According to PBEsol ΔSCF on r2SCAN+rVV10 geometries, a surface Ta atom (bonded to 5 N, and to Cl of the adsorbate; 0.7 Å below the adsorbate-free surface's top heavy atom; one of 2 alike) beside intact adsorbed TiCl4 on clean cubic TaN(100) in a distorted geometry (coverage 0.65 per nm²) (remark: its lab check passed, but had no case like this; the thin slab distorts; the surface is metastable, as it has a lower form; the slab is probably too thin, so it may be 0.4 eV off) has a Ta 4f7/2 binding energy shift relative to the substrate peak of 0.02 eV.
According to PBEsol ΔSCF on r2SCAN+rVV10 geometries, a Ta atom (in Cl4Ta; bonded to 4 Cl, and to O and F of the surface) of reacted TaCl5 (split into Cl4Ta (on F, O and Zn) and Cl (on Zn)) on fluorinated wurtzite ZnO(10-10), with 11.9 F per nm² (coverage 0.75 per nm²) (remark: not checked against measurements; the surface is metastable, as it has a lower form; other products may be lower; less sure, as electrons probably drifted into a level that the hole pulls down; functionals disagree widely; less sure for a transition metal in a compound) has a XPS chemical shift of Ta 4f7/2 vs. Ta bonded to 5 Cl in TaCl5(g) of -0.20 eV.